Calculated properties

[DFT-r2SCAN] ScAgIn2 in P4/mmm: middle principal plasma frequency normalised by the highest = 1, flat-surface solar absorptance = 39 %, visible light transmittance of a film 10 nm thick = 24 %, −Re(ε)/Im(ε) at a wavelength of 633 nm = 0.13, spectral reflectance at 633 nm = 57 %, polarization-dependent reflectance difference (633 nm) = 9 points
[r2SCAN+rVV10] SrIn2Sn2 in P-3m1: middle principal plasma frequency normalised by the highest = 1, flat-surface solar absorptance = 48 %, visible light transmittance of a film 10 nm thick = 13 %, −Re(ε)/Im(ε) at a wavelength of 633 nm = 0.00, spectral reflectance at 633 nm = 52 %, polarization-dependent reflectance difference (633 nm) = 1 points
[DFT-r2SCAN] Nd2Pd2Ag in P4/mbm: middle principal plasma frequency normalised by the highest = 0.92, flat-surface solar absorptance = 42 %, visible light transmittance of a film 10 nm thick = 33 %, −Re(ε)/Im(ε) at a wavelength of 633 nm = 0.10, spectral reflectance at 633 nm = 51 %, polarization-dependent reflectance difference (633 nm) = 3 points
[DFT-r2SCAN] Nb2CuAl3 in R-3m: middle principal plasma frequency normalised by the highest = 0.89, flat-surface solar absorptance = 44 %, visible light transmittance of a film 10 nm thick = 20 %, −Re(ε)/Im(ε) at a wavelength of 633 nm = 0.00, spectral reflectance at 633 nm = 54 %, polarization-dependent reflectance difference (633 nm) = 5 points
[DFT-r2SCAN] Fe2MnAl in I4/mmm: middle principal plasma frequency normalised by the highest = 1, flat-surface solar absorptance = 41 %, visible light transmittance of a film 200 nm thick = 0.00 %, −Re(ε)/Im(ε) at a wavelength of 555 nm = 0.04, spectral reflectance at 555 nm = 54 %, polarization-dependent reflectance difference (555 nm) = 6 points
[DFT-r2SCAN] Ti3TaAl2C2 in P3m1: middle principal plasma frequency normalised by the highest = 1, flat-surface solar absorptance = 49 %, visible light transmittance of a film 10 nm thick = 31 %, −Re(ε)/Im(ε) at a wavelength of 633 nm = 0.00, spectral reflectance at 633 nm = 44 %, polarization-dependent reflectance difference (633 nm) = 3 points
[DFT-r2SCAN] Sc2AlN in C2/c: middle principal plasma frequency normalised by the highest = 0.98, flat-surface solar absorptance = 49 %, visible light transmittance of a film 10 nm thick = 33 %, −Re(ε)/Im(ε) at a wavelength of 633 nm = 0.00, spectral reflectance at 633 nm = 47 %, polarization-dependent reflectance difference (633 nm) = 8 points
[DFT-r2SCAN] Sc3MgRu2 in P4/mmm: middle principal plasma frequency normalised by the highest = 0.88, flat-surface solar absorptance = 44 %, visible light transmittance of a film 10 nm thick = 29 %, −Re(ε)/Im(ε) at a wavelength of 633 nm = 0.00, spectral reflectance at 633 nm = 50 %, polarization-dependent reflectance difference (633 nm) = 2 points
[r2SCAN+rVV10] SrBiSb in P21/m: middle principal plasma frequency normalised by the highest = 0.92, flat-surface solar absorptance = 45 %, visible light transmittance of a film 10 nm thick = 27 %, −Re(ε)/Im(ε) at a wavelength of 1064 nm = 0.00, spectral reflectance at 1064 nm = 56 %, polarization-dependent reflectance difference (1064 nm) = 16 points
[DFT-r2SCAN] Sr2PtGa in R3m: middle principal plasma frequency normalised by the highest = 1, flat-surface solar absorptance = 39 %, visible light transmittance of a film 10 nm thick = 52 %, −Re(ε)/Im(ε) at a wavelength of 633 nm = 1.01, spectral reflectance at 633 nm = 60 %, polarization-dependent reflectance difference (633 nm) = 25 points
[r2SCAN+rVV10] GaSn2Bi in R3m (remark: only rough, in a semimetal): middle principal plasma frequency normalised by the highest = 1
[r2SCAN+rVV10] PdGeTe4 in P2/m: middle principal plasma frequency normalised by the highest = 0.89, flat-surface solar absorptance = 22 %, visible light transmittance of a film 200 nm thick = 0.00 %, −Re(ε)/Im(ε) at a wavelength of 555 nm = 1.67, spectral reflectance at 555 nm = 81 %, polarization-dependent reflectance difference (555 nm) = 3 points
[DFT-r2SCAN] HoMn2Ge2 in I4/mmm: middle principal plasma frequency normalised by the highest = 0.82, flat-surface solar absorptance = 53 %, visible light transmittance of a film 200 nm thick = 0.00 %, −Re(ε)/Im(ε) at a wavelength of 555 nm = 0.00, spectral reflectance at 555 nm = 46 %, polarization-dependent reflectance difference (555 nm) = 3 points
[DFT-r2SCAN] BaLaCu10 in Pmmm: middle principal plasma frequency normalised by the highest = 0.63, flat-surface solar absorptance = 33 %, visible light transmittance of a film 200 nm thick = 0.00 %, −Re(ε)/Im(ε) at a wavelength of 555 nm = 0.32, spectral reflectance at 555 nm = 51 %, polarization-dependent reflectance difference (555 nm) = 16 points
[DFT-r2SCAN] CrTi3Te6 in R-3: middle principal plasma frequency normalised by the highest = 1, flat-surface solar absorptance = 58 %, visible light transmittance of a film 10 nm thick = 39 %, −Re(ε)/Im(ε) at a wavelength of 633 nm = 0.00, spectral reflectance at 633 nm = 41 %, polarization-dependent reflectance difference (633 nm) = 13 points
[DFT-r2SCAN] Ti3Si in P42/n: middle principal plasma frequency normalised by the highest = 0.60, flat-surface solar absorptance = 45 %, visible light transmittance of a film 10 nm thick = 24 %, −Re(ε)/Im(ε) at a wavelength of 633 nm = 0.00, spectral reflectance at 633 nm = 52 %, polarization-dependent reflectance difference (633 nm) = 0 points
[DFT-r2SCAN] Np2Ni3Si5 in Ibam: middle principal plasma frequency normalised by the highest = 0.87, flat-surface solar absorptance = 47 %, visible light transmittance of a film 10 nm thick = 25 %, −Re(ε)/Im(ε) at a wavelength of 633 nm = 0.00, spectral reflectance at 633 nm = 50 %, polarization-dependent reflectance difference (633 nm) = 3 points
[DFT-r2SCAN] TbMgPd in P-62m: middle principal plasma frequency normalised by the highest = 0.69, flat-surface solar absorptance = 35 %, visible light transmittance of a film 10 nm thick = 33 %, −Re(ε)/Im(ε) at a wavelength of 633 nm = 0.54, spectral reflectance at 633 nm = 63 %, polarization-dependent reflectance difference (633 nm) = 1 points
[DFT-r2SCAN] Mo11Cr5 in Pm: middle principal plasma frequency normalised by the highest = 0.98, flat-surface solar absorptance = 36 %, visible light transmittance of a film 200 nm thick = 0.00 %, −Re(ε)/Im(ε) at a wavelength of 555 nm = 0.00, spectral reflectance at 555 nm = 60 %, polarization-dependent reflectance difference (555 nm) = 1 points
[r2SCAN+rVV10] BaCuSn2 in Cmcm: middle principal plasma frequency normalised by the highest = 0.96, flat-surface solar absorptance = 47 %, visible light transmittance of a film 10 nm thick = 31 %, −Re(ε)/Im(ε) at a wavelength of 633 nm = 0.00, spectral reflectance at 633 nm = 49 %, polarization-dependent reflectance difference (633 nm) = 8 points
[r2SCAN+rVV10] ScRh5 in Cmmm: middle principal plasma frequency normalised by the highest = 0.97, flat-surface solar absorptance = 27 %, visible light transmittance of a film 10 nm thick = 13 %, −Re(ε)/Im(ε) at a wavelength of 633 nm = 0.52, spectral reflectance at 633 nm = 72 %, polarization-dependent reflectance difference (633 nm) = 3 points
[DFT-r2SCAN] TiNiZn3 in P4/nmm: middle principal plasma frequency normalised by the highest = 1, flat-surface solar absorptance = 41 %, visible light transmittance of a film 200 nm thick = 0.00 %, −Re(ε)/Im(ε) at a wavelength of 555 nm = 0.00, spectral reflectance at 555 nm = 52 %, polarization-dependent reflectance difference (555 nm) = 7 points
[DFT-r2SCAN] TbSb in Pm-3m: middle principal plasma frequency normalised by the highest = 1, flat-surface solar absorptance = 49 %, visible light transmittance of a film 10 nm thick = 36 %, −Re(ε)/Im(ε) at a wavelength of 633 nm = 0.00, spectral reflectance at 633 nm = 30 %, polarization-dependent reflectance difference (633 nm) = 0 points
[DFT-r2SCAN] Ti3Si2 in P4/mbm: middle principal plasma frequency normalised by the highest = 0.68, flat-surface solar absorptance = 47 %, visible light transmittance of a film 10 nm thick = 27 %, −Re(ε)/Im(ε) at a wavelength of 633 nm = 0.00, spectral reflectance at 633 nm = 50 %, polarization-dependent reflectance difference (633 nm) = 1 points